Within transition-state theory on HSE06-D3(BJ)//r2SCAN+rVV10, the reaction O-H* + HfCp(NMe2)3 → O-Hf(C5H5)(NMe2)2* + HNMe2 (HfCp(NMe2)3 = (cyclopentadienyl)tris(dimethylamido)hafnium) at a full inhibitor layer of trimethoxy(phenyl)silane (bound by SiPh(OMe)3 + H* → SiC8H11O2* + CH4O; 2.1 per nm²), less one molecule per cell, on a-SiO₂ slab with 4.1 surface OH per nm² (1.45 nm² cell, gas at 10 Pa) (remark: not checked against measurements; one patch of a glass that a learned potential made; the reference layer relaxed to a lower form; the slab has a lower form; with estimated vibrations) is found to have a log₁₀ of the net reaction rate per surface site (s⁻¹) at 150 °C, side reactions ignored of 4.1, a log₁₀ of the net reaction rate per surface site (s⁻¹) at 250 °C, side reactions ignored of 4.0 and a log₁₀ of the net reaction rate per surface site (s⁻¹) at 350 °C, side reactions ignored of 3.2.